Computed values

| Crystal | Symmetry | Theory | Calculated bandgap [eV] |
|---|---|---|---|
| hexagonal Co7Ag | P-6m2 | PBEsol+DMFT | 0.0 |